Simulation summary

* AlN(10-10) fully covered with Al–OH and N–H groups (one adsorbate per top-layer Al or N), band of the O-H stretch of weakly hydrogen-bonded OH bonded to Al (one mode per cell) at the reacting site after the step O-H* + Hf(NMe2)4 → O-Hf(NMe2)3* + HNMe2, simulation cell of 0.9 nm²: r2SCAN+rVV10 (remark: noisy force constants; the product may have lower forms; rough for a hydrogen-bonded group) anharmonic wavenumber ν̃_anh (Morse approximation) 3612 1/cm
* CH2CCH* + O* → CHCCH* + OH* step on the (100) surface of Ir: rev-vdW-DF2 (remark: not checked against measurements) reaction energy E_rxn, non-interacting separate adsorbates 0.31 eV
* product complex of the gas-phase protolysis Ir(EtCp)(CO)2 + N2H4 → Ir(NH2NH)(CO)2 + EtCpH, singlet; EtCpH: 1-ethylcyclopentadiene: PBE0-D3(BJ)//ωB97X-D3(BJ) (remark: not checked against measurements) enthalpy at 298 K with respect to the infinitely separated reactants 51.5 kJ mol⁻¹
* IGZO (space group P2/m), N replacing O adjacent to Mg replacing Zn, ordered-cation cell, O site, neighbours 2 Ga + 2 Zn, d_avg = 1.99 Å, M = 1 μB (q = +2), M = 0 μB (q = +1), metastable at q = +1: r2SCAN (remark: one charge is never the lowest (negative U); the pair isn't bound at some charges; from an extrapolated curve; such barriers missed their lab check, and real ones can be far lower) electron capture barrier E_b (classical, CCD, initial charge state q = +2) 0.00 eV, Marcus barrier for electron capture in charge state +2 0.01 eV, nonradiative hole capture barrier in the Marcus approximation, charge state +1 before capture 0.08 eV
* cubic tantalum carbide, Cu replacing Ta: RPBE (remark: not checked against measurements) lowest eigenvalue of the elastic dipole tensor (positive for lattice expansion) -0.8 eV, median of the three elastic dipole tensor eigenvalues (positive when the crystal tends to expand) -0.8 eV, largest principal value of the elastic dipole tensor (positive for lattice expansion) 0.1 eV
* bond scission in HCOOH* to give HCO* and OH* on Ru(0001) with a pre-existing CO adlayer of density 5.9 nm⁻², A = 1.02 nm²: harmonic transition-state theory on r2SCAN+rVV10//rev-vdW-DF2 (remark: the same calculation in rev-vdW-DF2 missed its lab check on clean surfaces' barriers) log10 of the rate constant of the forward reaction in s⁻¹ at 200 °C 8.3, log10 of the rate constant of the forward reaction in s⁻¹ at 300 °C 9.1, log10 of the rate constant of the forward reaction in s⁻¹ at 400 °C 9.6
* amorphous indium-gallium oxide (2:1 In:Ga), O atom (neighbours Ga at 1.91 Å (which has 4 O), Ga at 1.97 Å (5 O), In at 2.23 Å (5 O), In at 2.26 Å (5 O); 2.9 Å from the defect) at an O vacancy (charge +2; the missing O was bonded to 2 In and 1 Ga; nearest metals Ga at 1.8 Å, In at 2.5 Å, In at 2.6 Å, In at 2.9 Å and In at 3.4 Å): r2SCAN with a full core hole (remark: such values missed their lab check; a learned potential made the glass; includes a lasting rearrangement of the glass) change in oxygen K-edge X-ray absorption onset energy from that of the same atom without the defect -0.22 eV, O K-edge XANES centroid shift (same atom, with defect minus without) 0.18 eV
* interstitial H in amorphous In-Si oxide (In:Si = 14:1), mean over samples: HISS + transition-state theory with r2SCAN prefactors (remark: a learned potential made the glass; the activation energy is too high, to judge by measurements on In-Ga-Zn oxides) log10(D [cm²/s]) (q = +1, T = 100 °C) -18.8, log10(D [cm²/s]) (q = +1, T = 200 °C) -15.1, log10(D [cm²/s]) (q = +1, T = 300 °C) -12.7, log10(D [cm²/s]) (q = +1, T = 400 °C) -11.0